{"compound": "SnPbSi₄C₃Ge₃", "space_group": "Cm", "method": "PBE", "remark": "doubtful: it includes the strain energy of another functional's geometry", "energy of mixing ΔE_mix (reference states: Sn₂Si₄C₃Ge₃ and Pb₂Si₄C₃Ge₃, both in space group Cm) [meV/atom]": 103.2}